Computed values

Task: estimate the RPBE//r2SCAN+rVV10 result for the etch step (*CH2)SiF3 + HF(g) + H2O(g) → *CH3 + H2O(g) + SiF4(g) (HF breaking the last Si-C back bond, with H2O as the proton's relay) on α-cristobalite SiO2(101) with 4.9 single silanols per nm² (1.63 nm² cell) (remark: not checked against measurements).
Answer: co-adsorption energy of the two reactant molecules (negative if bound) -0.90 eV, E(separated products) − E(separated reactants) -1.28 eV, energy of the adsorbed products relative to the separated reactants -1.23 eV and energy required to desorb both gaseous products -0.05 eV

Q: What does HSE06-D3(BJ)//r2SCAN+rVV10 give for the etch step (*N)2(*NH)SiF + HF(g) + HF(g) → (*N)2SiF2···*NH2 + HF(g) (HF adding across the Si-N back bond (to *NH), with a second HF as the proton's relay) on a-Si3N4 with coverages of 4.3 nm⁻² for F and 4.3 nm⁻² for NH (reacting Si with initial Si–F 1.59 Å and Si–N 1.69, 1.80 and 1.84 Å, 1.16 nm² supercell) (remark: not checked against measurements; one patch of a glass that a learned potential made; one site of one small amorphous model; the surface is metastable, as it has a lower form)?
A: The co-adsorption energy of the two reactant molecules (negative if bound) is -1.07 eV.